DFT results

Formula	Symmetry	System	Functional	Remark	Result
ScY3O6	Ia-3, No. 206	O vacancy hopping, ion charge: -2, path: the easiest	r2SCAN on a learned potential's paths	-	migration barrier 1.02 eV
ferroelectric orthorhombic HfO2	-	Sc-on-Hf substitution adjacent to a Ta-on-Hf substitution	DFT-HSE06	shallow levels aren't counted	highest stable charge 1 e
CaAuP	P63/mmc	(10-10) surface, ending in half a plane of Ca over AuP	DFT-r2SCAN	-	surface energy 1.18 J/m2
HfSiO4	I4_1/amd, No. 141	P-on-Si substitution adjacent to a H interstitial	DFT-HSE06	the host may rearrange around P_Si–H_i(-6); some electrons of P_Si–H_i(-6) may be the host's own; P_Si–H_i(-6) may not be converged	metastable transition level above valence band (-5/-6) 6.13 eV; metastable transition level below conduction band (-5/-6) 1.11 eV
ZnCs3H5	I4/mcm, No. 140	Cu interstitial	r2SCAN with HSE06 band edges	-	unpaired electrons (charge +1) 0.00; unpaired electrons (charge 0) 1; unpaired electrons (charge -1) 0.00
CaIn2S4	Cccm	interstitial In	r2SCAN with HSE06 band edges	further charges may be stable	zero phonon line (electron capture at charge +2) 2.44 eV; relaxation energy (electron capture at charge +2) 0.40 eV; mean phonon energy (electron capture at charge +2) 28 meV; lower bound on the Huang Rhys factor (electron capture at charge +2) 14.2; classical barrier to nonradiative capture (electron capture at charge +2) 2.59 eV; emission peak if radiative (electron capture at charge +2) 2.04 eV
ordered Sr0.5Ca0.5O2(10-2) surface	C2, No. 5	top layer O, then O and SrCa, from the bulk band edges	DFT-HSE06	-	ionization potential 5.69 eV
Sb2S3	C2/m	S vacancy, site 4i at 0.43 0 0.15, in the growth that favours it most	r2SCAN+rVV10 with HSE06 band edges	further charges may be stable	formation energy with Fermi level at valence band top (charge +2) -1.07 eV; formation energy with Fermi level at valence band top (charge +1) 0.09 eV; formation energy with Fermi level at valence band top (charge 0) 1.25 eV; formation energy with Fermi level at valence band top (charge -1) 2.60 eV; formation energy with Fermi level at valence band top (charge -2) 3.70 eV
massicot (PbO)	-	Pm-on-Pb substitution	DFT-HSE06	4f levels left out	transition level above valence band (+1/0) 2.96 eV; transition level below conduction band (+1/0) 0.00 eV
Sr2ZnSbP	P21/m	Li on Zn's site, in the growth that favours it most	r2SCAN+rVV10 with HSE06 band edges	-	formation energy with Fermi level in mid gap 0.51 eV
Rb2C6O4Br2·2H2O(101) surface	P2_1/c, No. 14	top layer Rb (out of RbC2O2H), then Br, a half layer of H, O, C, C2O2H (out of RbC2O2H), RbC2O2H, C, O, Br, 2 H, Br, O, C, RbC2O2H and RbC2O2H, from the bulk band edges	DFT-HSE06	-	ionization potential 5.00 eV
Mg3ZnO4	P-43m	(210) surface, ending in Zn (out of MgZn) over half a plane of O, half a plane of Mg and 2 O, from the bulk band edges	DFT-HSE06	-	ionization potential 6.51 eV
AlAuS2	Ibam, No. 72	-	r2SCAN+rVV10	-	exfoliation energy 21.9 meV/Å²; exfoliation energy 104 meV/atom; layer ionisation energy 5.33 eV
cubic K2SiF6	Fm-3m	(111) surface, ending in K over 3 F, from the bulk band edges	DFT-r2SCAN	-	ionization potential 8.33 eV
chalcopyrite CdSiP2(110) surface	-	top layer P, then CdSi, from the bulk band edges	DFT-r2SCAN	-	ionization potential 5.56 eV
Ba3CrN3	P63/m	Ba and Cr on each other's sites, charge: 0	DFT-r2SCAN	ends as another defect, in which an exchanged atom lies far from the site that it was given	energy to exchange two nearby atoms 5.59 eV
LaFeRhGe2	I-4m2	(101) surface, ending in Fe over Ge	DFT-r2SCAN	-	work function 4.34 eV
AlAgGe2O6	C2/c, No. 15	vacancy on the Ge sublattice	r2SCAN with HSE06 band edges	further charges may be stable	unpaired electrons (charge +1) 1; unpaired electrons (charge 0) 0.00; unpaired electrons (charge -2) 0.00; unpaired electrons (charge -3) 1
orthorhombic MgGeN2	Pna2_1, No. 33	-	DFT-r2SCAN	-	formation energy -0.73 eV/atom
tetragonal ZrO2	-	Ni-on-Zr substitution	r2SCAN with HSE06 band edges	further charges may be stable	emission width at 300 K (electron capture at charge -1) 0.62 eV
Mg2TeSe	P3m1	Te vacancy	r2SCAN+rVV10 with HSE06 band edges	further charges may be stable	unpaired electrons (charge +2) 0.00; unpaired electrons (charge +1) 1; unpaired electrons (charge 0) 0.00
chalcopyrite BeSiAs2	-	Al-on-Si substitution, in the growth that favours it most	r2SCAN with HSE06 band edges	-	formation energy with Fermi level at valence band top (charge 0) 0.74 eV; formation energy with Fermi level at valence band top (charge -1) 0.80 eV
ZrSe2(0001) surface	R-3m, No. 166	top layer Se, then Zr	r2SCAN+rVV10	-	cleavage energy 17.8 meV/Å²; tensile surface stress averaged over directions -0.1 N/m
PtLa2BaO5	P4/mbm, No. 127	Ba vacancy hopping, ion charge: 2, path: the easiest	HSE06 on a learned potential's paths	-	migration barrier 4.06 eV